* beta-Sn$_3$N$_4$(0001) slab, 3.5 Å thin film: GGA-PBEsol conduction band minimum below the vacuum level 5.0 eV
* trigonal YLaO$_3$(11$\bar{2}$0) slab in P3m1, 7.6 Å thin film: GGA-PBEsol conduction band minimum below the vacuum level 1.3 eV
* chalcopyrite ZnSiP$_2$(1 1 0) slab, 7.6 Å thin film: GGA-PBE conduction band minimum below the vacuum level 4.6 eV
* trigonal Al$_2$GaN$_3$(11$\bar{2}$0) slab in P3m1, 9.4 Å thin film: HSE06@PBE conduction band minimum below the vacuum level 3.1 eV